Simulation summary

Compound & Symmetry & Case & Functional & Remark & Result \\
\hline
FeIr4 & I4/m & - & PBEsol+DMFT & not the ground state & largest screened d-shell local moment in the paramagnetic phase 1.666 Bohr magnetons; maximum instantaneous local moment of a d shell 2.352 Bohr magnetons; quasiparticle mass renormalization 2.153 \\
La4O8Pd3 & I4/mmm & +0.8% biaxial strain parallel to (001) & PBEsol+DMFT & - & largest screened d-shell local moment in the paramagnetic phase 0.240 Bohr magnetons; maximum instantaneous local moment of a d shell 0.945 Bohr magnetons; quasiparticle mass renormalization 1.859 \\
HfInRu2 & Fm-3m & - & PBEsol+DMFT & - & largest screened d-shell local moment in the paramagnetic phase 0.128 Bohr magnetons; maximum instantaneous local moment of a d shell 1.456 Bohr magnetons; quasiparticle mass renormalization 1.147 \\
PdTiZr & P4/nmm & - & PBEsol+DMFT & - & largest screened d-shell local moment in the paramagnetic phase 0.130 Bohr magnetons; maximum instantaneous local moment of a d shell 1.666 Bohr magnetons; quasiparticle mass renormalization 1.087 \\
Nb2PtNi & I4/mmm & - & PBEsol+DMFT & - & largest screened d-shell local moment in the paramagnetic phase 0.115 Bohr magnetons; maximum instantaneous local moment of a d shell 1.732 Bohr magnetons; quasiparticle mass renormalization 1.193 \\
TiAu5 & P-62m & - & PBEsol+DMFT & - & largest screened d-shell local moment in the paramagnetic phase 0.333 Bohr magnetons; maximum instantaneous local moment of a d shell 1.680 Bohr magnetons; quasiparticle mass renormalization 1.199 \\
Co5Nb2Ni & Cmmm & - & PBEsol+DMFT & - & largest screened d-shell local moment in the paramagnetic phase 0.469 Bohr magnetons; maximum instantaneous local moment of a d shell 1.738 Bohr magnetons; quasiparticle mass renormalization 1.698 \\
L21 AlCo2Ti & - & -1% uniaxial deformation along [110] & PBEsol+DMFT & - & largest screened d-shell local moment in the paramagnetic phase 0.350 Bohr magnetons; maximum instantaneous local moment of a d shell 1.582 Bohr magnetons; quasiparticle mass renormalization 1.659 \\
FeO3Rb & R-3m & - & PBEsol+DMFT & - & largest screened d-shell local moment in the paramagnetic phase 0.862 Bohr magnetons; maximum instantaneous local moment of a d shell 2.010 Bohr magnetons; quasiparticle mass renormalization 1.967 \\
Ba2CoGa & R3m & - & PBEsol+DMFT & - & largest screened d-shell local moment in the paramagnetic phase 0.365 Bohr magnetons; maximum instantaneous local moment of a d shell 1.449 Bohr magnetons; quasiparticle mass renormalization 1.270 \\
CFeSe2Ta & P3m1 & - & PBEsol+DMFT & - & largest screened d-shell local moment in the paramagnetic phase 0.209 Bohr magnetons; maximum instantaneous local moment of a d shell 1.644 Bohr magnetons; quasiparticle mass renormalization 1.203 \\
AsRuTa & F-43m & - & PBEsol+DMFT & - & largest screened d-shell local moment in the paramagnetic phase 0.039 Bohr magnetons; maximum instantaneous local moment of a d shell 1.451 Bohr magnetons \\
NiAs-type niobium(II) sulfide & - & - & PBEsol+DMFT & - & largest screened d-shell local moment in the paramagnetic phase 0.134 Bohr magnetons; maximum instantaneous local moment of a d shell 1.694 Bohr magnetons; quasiparticle mass renormalization 1.125 \\
K2NiO2Se2Sr2 & I4/mmm & - & PBEsol+DMFT & - & largest screened d-shell local moment in the paramagnetic phase 1.882 Bohr magnetons; maximum instantaneous local moment of a d shell 1.915 Bohr magnetons \\
CaGa2NiPt & I-4m2 & - & PBEsol+DMFT & - & largest screened d-shell local moment in the paramagnetic phase 0.099 Bohr magnetons; maximum instantaneous local moment of a d shell 0.996 Bohr magnetons; quasiparticle mass renormalization 1.172 \\
Al2CrN3 & C2/m & - & PBEsol+DMFT & - & largest screened d-shell local moment in the paramagnetic phase 2.812 Bohr magnetons; maximum instantaneous local moment of a d shell 3.023 Bohr magnetons \\
CrGa2 & P6/mmm & - & PBEsol+DMFT & - & largest screened d-shell local moment in the paramagnetic phase 3.615 Bohr magnetons; maximum instantaneous local moment of a d shell 3.844 Bohr magnetons \\
ordered Sr0.5Ca0.5Mn2P2 & Cmmm & - & PBEsol+DMFT & - & largest screened d-shell local moment in the paramagnetic phase 1.161 Bohr magnetons; maximum instantaneous local moment of a d shell 2.203 Bohr magnetons; quasiparticle mass renormalization 2.576 \\
copper(II) aluminate spinel & - & - & PBEsol+DMFT & - & largest screened d-shell local moment in the paramagnetic phase 0.946 Bohr magnetons; maximum instantaneous local moment of a d shell 0.975 Bohr magnetons \\
Al3CuRu2 & P4/mmm & - & PBEsol+DMFT & - & largest screened d-shell local moment in the paramagnetic phase 0.045 Bohr magnetons; maximum instantaneous local moment of a d shell 1.354 Bohr magnetons; quasiparticle mass renormalization 1.079 \\
Al6Ga2Mn & P-62m & - & PBEsol+DMFT & - & largest screened d-shell local moment in the paramagnetic phase 0.212 Bohr magnetons; maximum instantaneous local moment of a d shell 1.850 Bohr magnetons; quasiparticle mass renormalization 1.133 \\
Hf2CrN & Immm & on the lattice of Hf2TiN & PBEsol+DMFT & - & largest screened d-shell local moment in the paramagnetic phase 2.747 Bohr magnetons; maximum instantaneous local moment of a d shell 3.202 Bohr magnetons \\
Co3LuTi2 & P4/mmm & - & PBEsol+DMFT & - & largest screened d-shell local moment in the paramagnetic phase 0.412 Bohr magnetons; maximum instantaneous local moment of a d shell 1.617 Bohr magnetons; quasiparticle mass renormalization 1.627 \\
Ir3Ru & Fmmm & - & PBEsol+DMFT & - & largest screened d-shell local moment in the paramagnetic phase 0.112 Bohr magnetons; maximum instantaneous local moment of a d shell 1.558 Bohr magnetons; quasiparticle mass renormalization 1.059 \\